Computed values

| Compound | Space group | Case | Method | Remark | Result | measured |
|---|---|---|---|---|---|---|
| ZrSi2O6 | C222 | at 6 GPa | DFT (PBEsol) | doubtful | directionally averaged hole effective mass (harmonic mean) 1.781 mₑ | - |
| ZB InP | - | (001) biaxial strain, ε∥ = +3%, ε⊥ = 0 | CHGNet 0.3.0 (machine-learned potential) | - | total energy per atom referenced to zero strain 14.02 meV atom⁻¹; half-trace of the in-plane stress tensor (compression negative) 2.574 GPa | - |
| FeNi2O3 | P-3m1, trigonal | - | DFT (PBE) | doubtful | mean density of states in a window of roughly ±0.2 eV centred on EF 0.751 states/eV per atom; electron spin polarization in an energy window around EF -79.93 % | - |
| MoN | P63/mmc, hexagonal | (0001) biaxial strain, ε∥ = +1.6%, ε⊥ = 0 | DFT (PBE) | - | calculated bandgap 0.00 eV | unstrained MoN (hexagonal, ordered, P63mc): band gap = 0 eV (a metal, no gap) |